Computed values

We ran DFT (r2SCAN) on Au₃Pd₄Fe in #123 and found that its L* is 84, its CIE 1976 a* coordinate is 0.00, its yellowness (b*) is 4 and its CIELAB chroma C* is 4.

When LiFeSe₂O₈ in #12 is calculated with r²SCAN+U, the bulk modulus B_0 is 43 GPa.

We ran r²SCAN shifted to the HSE06 gap + spin-orbit coupling on AgLi₃At₄ in #121 and found that its computed E_onset − E_g is 0.02 eV, its E_onset (direct absorption, α = 10/μm) is 3.77 eV, its absorption coefficient at 589 nm from direct transitions is 0.00 per μm and its η_max of an ideal 0.5 μm thick solar cell (direct transitions only) is 11.8 %.

We ran DFT (r2SCAN) on Pt₃Ni in #62 and found that its D(E_F) is 0.95 per eV per atom.

We ran r²SCAN+rVV10 on CdKSeF in #186 and found that its effective mass of holes in the a–b plane is 0.56 m0.

When SrMg2Pt2 in I4/mmm is calculated with DFT (r2SCAN), the rigidity modulus is 31.0 GPa, the elastic modulus is 81.9 GPa, the Poisson ratio is 0.32, the ρ is 8.10 g/cm^3, the B is 75.4 GPa and the elastic anisotropy index Aᵁ is 0.11.

When SnPu₃K₃S₈ in #166 is calculated with r²SCAN+rVV10, the absolute value of the spin moment μ_S at the Pu site (SOC included) is 4.44 μ_B and the total m_s (with SOC) is 14.09 μB per formula unit.

We ran DFT (r2SCAN) on Pt₂Y₆Se₃S in #12 and found that its R at λ = 450 nm is 24 %, its R at λ = 550 nm is 26 %, its R at λ = 633 nm is 20 % and its R at λ = 650 nm is 19 %.

When ZnCoFeTa in #216 is calculated with DFT (r2SCAN), the Fermi-level density of states g(E_F) in the presence of SOC is 0.42 per eV per atom and the binding energy per atom relative to free atoms (SOC included) is 4.64 eV atom⁻¹.

When C15H6F4INO in P21 is calculated with r²SCAN+rVV10 shifted to the HSE06 gap, the E_onset (direct absorption, α = 1/μm) is 3.72 eV, the computed E_onset − E_g is 0.01 eV, the E_onset (direct absorption, α = 10/μm) is 3.76 eV, the absorption coefficient at 589 nm from direct transitions is 0.00 per μm and the η_max of an ideal 0.5 μm thick solar cell (direct transitions only) is 0.5 %.

When RuFeV in #164 is calculated with DFT (r2SCAN), the L* is 81, the CIE 1976 a* coordinate is -1, the yellowness (b*) is 0.00 and the CIELAB chroma C* is 1.

We ran DFT (r2SCAN) on Sn₃ZrLi₂S₆ in #12 and found that its m_h* at 7° from [101] is 0.18 m0, its m_h* at 6° from [101̄] is 0.37 m0 and its hole eff. mass (b direction) is 0.45 m0.

We ran DFT (r2SCAN) on Pt₅YSb in #123 and found that its Pt–Sb nearest-neighbor distance is 2.67 Å, its d_NN(Pt–Pt) is 2.90 Å and its Y–Pt nearest-neighbor distance is 2.90 Å.

We ran DFT (r2SCAN) on TaRuRh2 in P4/mmm and found that its average interband ε₂ between 800 and 2500 nm is 35.

We ran r²SCAN+rVV10 on BaZnAs in C2/m and found that its barium electric field gradient (V_zz) is 10.1 ×10²¹ V/m², its EFG asymmetry parameter η at the Ba site is 0.06, its size of the Ba NMR quadrupolar coupling C_Q is 57.4 MHz, its highest nuclear quadrupole resonance frequency of barium is 28.7 MHz, its zinc electric field gradient (V_zz) is 13.8 ×10²¹ V/m² and its EFG asymmetry parameter η at the Zn site is 0.07.

When SrMnGe2O6 in C2/c is calculated with r²SCAN+U shifted to the HSE06 gap, the n (λ = 589 nm, E at 14° to c) is 1.81, the refractive index for 589 nm light polarised parallel to the b-axis is 1.85 and the refractive index at 589 nm for light polarized at 29° to a is 1.87.